DFT results

DFT (LDA) run on Ga1 O3 Sb1 [R3m, #160] finished: electron effective mass m* = 0.33 m_0
DFT (PBEsol) run on Ba2MgS3 (barium magnesium sulfide) [P-3m1, #164] finished: elastic stiffness constant C13 = 39.51 GPa, elastic stiffness constant C33 = 89.23 GPa, elastic stiffness constant C44 = 34.46 GPa, Poisson's ratio νH in the Hill approximation = 0.314, longitudinal acoustic velocity (polycrystalline average) = 4.474 km/s, polycrystalline transverse sound velocity = 2.331 km/s
BEEF-vdW run on MgHgO2 [Pmmn], on the lattice of MgCdO2 finished: N(E) within ~0.2 eV of EF = 0.080 states/eV per atom
LDA+SOC run on B3 Co6 Ge1 Hf3 Si2 [Fmm2, #42], biaxially strained by -1.5% in the (001) plane finished: cell volume per atom = 11.1 Å^3/atom
PET-OMat-S (machine-learned potential) run on Fe2NiZnP (iron nickel zinc phosphide) [P4/mmm, #123] (remark: not the ground state) finished: heat of formation = 0.16 eV atom⁻¹
PBEsol+U+SOC run on LaIrSbO6 [P312] finished: N(E) within ~0.2 eV of EF = 0.503 states/eV per atom, maximum site-projected spin moment = 0.118 μ_B, maximum absolute local orbital moment = 0.148 μ_B
RPA@r2SCAN run on As1 B2 In2 N3 [P3m1, #156] finished: heat of formation = 0.03 eV atom⁻¹
DFT (r2SCAN) run on potassium hexafluoroantimonate(V) [Fm-3m, #225], +0.5% [001] uniaxial strain finished: electron effective mass m* = 1.07 m_0
DFT (r2SCAN) run on arsenic selenide, two-dimensional (2D) nanosheet, -1.2% in-plane biaxial strain finished: ΔE vs. the undeformed cell = 1.801 meV per atom, average in-plane stress σ2D (+ tensile, − compressive) = -0.625 N/m
PET-MAD-S 1.6 (machine-learned potential) run on As1 Bi1 Cs3 Na2 Rb1 [P3m1, #156] finished: cell volume per atom = 43.2 Å^3/atom
rVV10 run on C8H26Al2N4 [P-1, #2] (remark: doubtful: the cell isn't fully relaxed) finished: theoretical band gap Eg = 3.47 eV
r2SCAN+D3(BJ) run on LaSiTe3 [P-31m] finished: heat of formation = -0.92 eV atom⁻¹
DFT (PBEsol) run on intermetallic Mo3Rh4Ni [Cmm2, #35] finished: lowest optical phonon frequency at Γ (imaginary shown as negative) = 99.93 cm⁻¹
BEEF-vdW run on Ir2Pd2CoNi3Si4 [Amm2] (remark: doubtful: it includes the strain energy of another functional's geometry) finished: heat of formation = -0.53 eV atom⁻¹
DFT (PBEsol) run on Nb2TiWC4 (niobium titanium tungsten carbide) [P3m1, #156] (remark: doubtful: the cell is unstable against strain in DFT) finished: elastic stiffness constant C11 = 302.3 GPa, elastic stiffness constant C12 = 335.9 GPa, elastic stiffness constant C13 = 82.71 GPa, elastic stiffness constant C33 = 237.0 GPa, elastic stiffness constant C44 = 74.24 GPa
hybrid DFT (HSE06) run on MgBeZn2Se4 (magnesium beryllium zinc selenide) [I-42m, #121] finished: electron effective mass m* = 0.17 m_0
hybrid DFT (HSE06) run on intermetallic Co2PtPd [P4/mmm, #123], +1% [001] uniaxial strain finished: N(E) within ~0.2 eV of EF = 0.457 states/eV per atom, spin polarization near the Fermi level = -53.75 %, maximum site-projected spin moment = 2.371 μ_B
PET-OMat-S (machine-learned potential) run on In2GaP3 (indium gallium phosphide) [C2/m, #12] finished: heat of formation = -0.01 eV atom⁻¹
DFT (r2SCAN) run on Sn2SeTe [Cm], +0.5% uniaxial strain along [100] finished: theoretical lowest direct bandgap = 0.872 eV
vdW-DF2 run on TiCoGa2 [Cmcm], on the lattice of ZrCoGa2 finished: N(E) within ~0.2 eV of EF = 0.702 states/eV per atom
DFT (LDA) run on Bi2 O7 Si2 [C2/m, #12], (001) in-plane biaxial strain of +1%, no out-of-plane cell relaxation finished: hole eff. mass (directional harmonic avg.) = 0.869 m_0
hybrid DFT (HSE06) run on intermetallic Nb7Sn [I4/mmm, #139] finished: N(E) within ~0.2 eV of EF = 0.961 states/eV per atom
DSH run on C6H16O14 [P-1, #2], at 2 GPa finished: theoretical band gap Eg = 9.36 eV
TPSS run on NbFeIrNi [Pmmm], -3% biaxial strain in the (001) plane finished: net magnetic moment μ = 0.38 Bohr magnetons per atom
SevenNet-l3i5 (machine-learned potential) run on TiNi4S4 [I-42m] finished: heat of formation = -0.61 eV atom⁻¹
DFT (r2SCAN) run on Lu3CuSnSe7 [P63] finished: mass density = 7.364 g/cm3, average nearest-neighbor distance ⟨dNN⟩ = 2.534 Å, length of lattice vector a = 10.04 Å, c lattice constant = 6.506 Å, mean distance between the lutetium site and the 9 closest atoms = 3.093 Å
hybrid DFT (HSE06) run on neptunium trifluoride [P63/m, #176] finished: maximum site-projected spin moment = 3.956 μ_B
MGGAC run on pyrite-type GeN2 [Pa-3, #205], biaxially strained by +1% in the (001) plane finished: hole eff. mass (directional harmonic avg.) = 0.540 m_0
DFT (LDA) run on ordered Mo0.75W0.25S3 [Cm, #8] finished: hole eff. mass (directional harmonic avg.) = 0.740 m_0
hybrid DFT (HSE06) run on wurtzite zinc sulphide, initial structure: wurtzite finished: mass density = 4.057 g/cm3, average nearest-neighbor distance ⟨dNN⟩ = 2.347 Å, length of lattice vector a = 3.831 Å, c lattice constant = 6.275 Å, smallest separation between any zinc atom and another atom = 2.347 Å [measured: density = 4.09 g/cm³ (wurtzite 2H, X-ray density), a = 3.81, c = 6.23 Å (wurtzite)]
hybrid DFT (HSE06) run on theta-TaN [P-6m2], -1.2% biaxial strain in the (10-10) plane finished: N(E) within ~0.2 eV of EF = 0.021 states/eV per atom, ΔE vs. the undeformed cell = 8.570 meV per atom, mean biaxial stress (tension positive) = -10.92 GPa
r2SCAN+D3(BJ) run on C3H3N7S3 [P-1, #2] (remark: doubtful) finished: b lattice parameter = 9.341 Å